Simulation summary

DFT-PBEsol run on Na3PSe4(001) surface [P-42_1c, #114], 11.2-Å-thick slab (remark: doubtful: it includes the strain energy of another functional's geometry) finished: surface energy = 0.3 J/m^2
DFT-PBEsol run on iridium copper germanide (IrCuGe2) [Pnnm, #58], (010)-oriented surface, 9.8-Å-thick slab finished: surface energy = 1.4 J/m^2
DFT-PBE run on V-W-Ti compound V2WTi [Fm-3m, #225], (110)-oriented surface, 4.3-Å-thick slab (remark: doubtful: it includes the strain energy of another functional's geometry) finished: surface energy = 2.3 J/m^2
MACE-MPA-0 (machine-learned potential) run on tantalum iron phosphide (TaFeP) [Pnma, #62], (010)-oriented surface, 3.5-Å-thick slab finished: surface energy = 2.4 J/m^2
PET-OMat-S (machine-learned potential) run on C40 VSi2(0001) surface, 8.4-Å-thick slab finished: surface energy = 2.0 J/m^2
DFT-PBEsol run on ilmenite-type MgGeO3 [R-3], (0001) surface, 9.2 Å film finished: surface energy = 1.0 J/m^2
PET-MAD-S 1.6 (machine-learned potential) run on yttrium palladium antimonide (YPd2Sb2) [P4/nmm, #129], (100)-oriented surface, 4.5-Å-thick slab finished: surface energy = 0.7 J/m^2
vdW-DF2 run on rocksalt PbTe(110) surface [Fm-3m, #225], 4.6-Å-thick slab (remark: doubtful: it includes the strain energy of another functional's geometry) finished: surface energy = 0.2 J/m^2